1. AlN, Tc_Al, charge +1, spin 1/2, about Cs symmetry, nucleus: Al with 4 N at 1.86 to 1.95 Å, 2.93 Å from the atom with the most spin: DD-PBE0 on HSE06 geometries ²⁷Al CQ 8.19 MHz, local spin population from Voronoi analysis 0.010 electrons